Calculated properties

F-terminated α-cristobalite SiO2(101) (4.9 F nm⁻²), etch step (*O)3SiF + CH3F(g) → (*O)2SiF2 + *OCH3 (CH3F breaking the Si-O back bond), 1.63 nm² cell by r2SCAN+rVV10 → Si-F distance at the transition state (a bond that the reaction forms) 1.75 Å, O-C distance at the transition state (a bond that the reaction forms) 2.17 Å, fluorine–carbon separation in the transition state for the bond that breaks 2.07 Å, silicon–oxygen separation in the transition state for the bond that breaks 1.71 Å, ν_imag(TS) (lower bound) 499 cm^-1
Si(111), with one H on each top Si atom, etch step (*Si)SiF3 → *SiF + SiF2(g) (SiF2 leaving), 1.15 nm² cell by r2SCAN+rVV10 → silicon-fluorine distance in the transition-state geometry, for the bond that forms 1.86 Å, silicon-fluorine distance in the transition-state geometry, for the bond that breaks 1.85 Å, Si-Si interatomic distance at the saddle point, a bond the reaction breaks 2.60 Å, lower bound on ν‡, the imaginary frequency at the saddle point 152 cm^-1